Computed values

r2SCAN+rVV10 gives BeCl2 (No. 115) (temperature: 300) a c-axis lattice thermal conductivity at room temperature from the Boltzmann transport equation with r2SCAN of 1.34 W/(m·K). r2SCAN+rVV10 predicts that MgAs2Cl2 (No. 164) has a ρ of 3.39 g/cm³, an energy relative to competing phases of 11 meV atom⁻¹ and a crystal binding energy relative to isolated atoms of 3.44 eV atom⁻¹. r2SCAN predicts that LiSc2Zn4Al (No. 123) has a resistivity ρ at 300 K of 14.7 μΩ-cm. r2SCAN gives Cs6MgTl6Ge6 (No. 148) a formation energy from the elements of -0.19 eV atom⁻¹. r2SCAN with the coupling to phonons predicts that Ti2TaWC4 (No. 10) has an electronic specific heat coefficient γ calculated with r2SCAN of 12.08 mJ/(mol K²). r2SCAN+rVV10 predicts that Sr3TiNb4O15 (No. 7) has a formation energy from the elements of -3.21 eV atom⁻¹. r2SCAN+rVV10 predicts that Cs2ZnHfTe4 (C2/c) has a bulk modulus B_0 of 19 GPa. r2SCAN gives Hf2CBi (No. 166) a modulus of elasticity in shear of 41 GPa and a Young modulus of 111 GPa. LDA gives the (131) facet of Mo3C2 (No. 12) a surface energy γ of 2.13 J/m^2. full matrix elements in PBEsol, on HSE06's bands predicts that ordered Ge0.125Si0.875C (No. 5) has an electron mobility μ_e (full matrix elements) of 2000 cm² V⁻¹ s⁻¹ and a mobility of holes computed using the full matrix elements of 250 cm² V⁻¹ s⁻¹. r2SCAN+rVV10 predicts that the (130) surface of LiScPt (Cmcm) has a work function Φ of 3.65 eV. r2SCAN gives ordered IrSn1.75Ge0.25 (No. 215) a hyperbolic window width ΔE of 0.00 eV, a C* value in CIELAB colour space of 6, a CIE 1976 lightness (L*) of 74, an a* (CIE 1976 L*a*b*) of 2, a b* color value (+ yellow, − blue) of 6 and a minimum ħω_p over polarizations of 5.16 eV. isotropic Eliashberg theory in r2SCAN predicts that Li3Nb7Pd2 (No. 123) (spin-orbit: if heavy) has a r2SCAN superconducting transition temperature from isotropic Eliashberg theory including any spin-orbit correction of 6.3 K. r2SCAN, of the electrons alone, at long wavelengths predicts that tetragonal perovskite RbTaO3 (No. 99) has a birefringence Δn of 0.117 and a n of 2.189. r2SCAN predicts that Tb5YN4 (No. 164) has a V/N of 18.5 A^3/atom. r2SCAN predicts that the (110) facet of HfAl2Si (No. 139) has a work function Φ of 4.04 eV. r2SCAN+rVV10 gives Zn2InPSe2 (No. 160) a modulus of elasticity in shear of 30 GPa and a Young modulus of 78 GPa. r2SCAN gives Y8Pt8O27 (No. 8) a bulk modulus B_0 of 202 GPa. r2SCAN gives YMg4Nb3 (P4/mmm) a formation energy from the elements of 0.04 eV atom⁻¹. r2SCAN+U gives Nb5V4O12 (No. 31) a ρ of 6.01 g/cm³ and an energy relative to competing phases of 40 meV atom⁻¹. r2SCAN+U gives CrTaO4 (No. 10) a ρ of 7.08 g/cm³ and an energy relative to competing phases of 88 meV atom⁻¹. perturbation theory (r2SCAN) gives Tl2In2Ga2Te9 (No. 81) (temperature: 600, bands: hse06, carriers: electrons, doping: 19) a high-frequency dielectric constant ε_∞ used in the AMSET calculation of 12.6. r2SCAN+U predicts that CuAlO2 (No. 194) has a calculated E_g^dir of 3.43 eV. r2SCAN predicts that the (110) facet of Ir4Si5 (No. 11) has a surface energy γ of 1.64 J/m^2.